| Formula | Space group | System | Functional | Result |
|---|---|---|---|---|
| Ca2Pt4NiGe3 | P-4m2 | - | optB88-vdW | density of states N(E) averaged over approximately E_F ± 0.4 eV 0.636 states/eV per atom |
| tetragonal TaV5Rh2 | P-4m2 | neutral rhodium-on-vanadium antisite defect (site 1 of 2), calculated in a cell of 32 atoms | BEEF-vdW | density of states N(E) averaged over approximately E_F ± 0.4 eV 1.056 states/eV per atom |
| monoclinic VB3 | C2/m | neutral vanadium vacancy, calculated in a cell of 24 atoms | DFT-r2SCAN | density of states N(E) averaged over approximately E_F ± 0.4 eV 0.225 states/eV per atom |
| LaInO | P4/nmm | - | DFT-HSE06 | density of states N(E) averaged over approximately E_F ± 0.4 eV 0.368 states/eV per atom |
| cubic Cu3NiTe4 | P-43m | bismuth substitutional on tellurium, substitution level 1/16 | r2SCAN+SOC | density of states N(E) averaged over approximately E_F ± 0.4 eV 0.710 states/eV per atom |
| tetragonal Zr3MoRh2 | P4/mmm | - | SCAN | density of states N(E) averaged over approximately E_F ± 0.4 eV 0.625 states/eV per atom |
| tetragonal Cr5B2Ge | I4/mcm | - | DFT-PBEsol | density of states N(E) averaged over approximately E_F ± 0.4 eV 1.048 states/eV per atom |
| orthorhombic In8Bi4Se3S | C222 | - | DFT-HSE06 | density of states N(E) averaged over approximately E_F ± 0.4 eV 0.269 states/eV per atom |
| L12-ordered CoPt3 | - | hafnium substitutional on platinum, substitution level 1/24 | DFT-PBEsol | density of states N(E) averaged over approximately E_F ± 0.4 eV 1.255 states/eV per atom; spin polarization ratio near the Fermi energy -47.49 %; maximum site-projected spin moment 1.863 μB |
| hexagonal YCu3Ga2 | P63/mmc | - | SG4 | density of states N(E) averaged over approximately E_F ± 0.4 eV 0.441 states/eV per atom |
| rhombohedral Ti5Mo2C7 | R-3m | silicon substitutional on carbon (site 4 of 4), 14.3% Si doping | DFT-HSE06 | density of states N(E) averaged over approximately E_F ± 0.4 eV 0.310 states/eV per atom |
| TaSn2 | I4/mcm | Ga substituting for Sn, 1 in 16 | DFT (LDA) | density of states N(E) averaged over approximately E_F ± 0.4 eV 0.527 states/eV per atom |